Computed values

formula & space group & functional & computed largest energy gap near the Fermi level [eV] & computed energy gap between occupied and unoccupied states [eV] \\
\hline
cadmium tin zinc oxide CdSn3Zn2O6 & Pm, #6 & GW (G0W0 from r²SCAN) & 0.888 & 0.888 \\